{"compound": "a-GaZnO (Ga:Zn = 1:1)", "system": "Ga atom (bonded to 4 O; 3.66 Å from the defect) at interstitial H (charge -1; as H on metal; nearest metals Zn at 1.6 Å, Ga at 2.2 Å, Ga at 2.4 Å, Ga at 2.9 Å and Ga at 3.0 Å)", "method": "r2SCAN", "remark": "such values missed their lab check; a learned potential made the glass; usually not the lowest form at this charge", "⁷¹Ga C_Q [MHz]": -20.5, "quadrupole asymmetry parameter η": 0.23}